| Formula | Space group | Case | Theory | Result |
|---|---|---|---|---|
| Lu5Tl3 | P63/mcm | neutral Tl-on-Lu antisite (8-fold site), 32-atom cell | GAM | density of states within about 0.4 eV of the Fermi level 0.993 states/eV per atom |
| Co2Ni2GeSi3 | Pm, monoclinic | - | AM05 | density of states within about 0.4 eV of the Fermi level 0.359 states/eV per atom |
| WRu3Ge4 | R3, rhombohedral | neutral germanium on the ruthenium site (Ge_Ru), 32-atom cell | AM05 | density of states within about 0.4 eV of the Fermi level 0.571 states/eV per atom |
| MgScGa6 | P4/mmm, tetragonal | substitutional lead impurity at the gallium site (Pb_Ga) (site 1 of 2), 1 in 24 | r2SCAN meta-GGA | density of states within about 0.4 eV of the Fermi level 0.381 states/eV per atom |
| CoPdNi2Si4 | Pm | - | DFT (PBEsol) | density of states within about 0.4 eV of the Fermi level 0.288 states/eV per atom |
| Ru5Co | P-3m1, trigonal | substitutional silver impurity at the ruthenium site (Ag_Ru) (site 5 of 5), 2.5% Ag | r2SCAN meta-GGA | density of states within about 0.4 eV of the Fermi level 0.874 states/eV per atom; spin polarisation near the Fermi level -7.92 %; net spin moment of the cell 12.28 μB; largest spin moment on one atom 1.807 μB |
| TiHf2TaSe8 | P2/m, monoclinic | - | HSE06+D3(BJ) | density of states within about 0.4 eV of the Fermi level 0.265 states/eV per atom |
| LaRuCoB2 | I-4m2, tetragonal | neutral lanthanum on the cobalt site (La_Co), 25-atom cell | r2SCAN-L | density of states within about 0.4 eV of the Fermi level 0.467 states/eV per atom |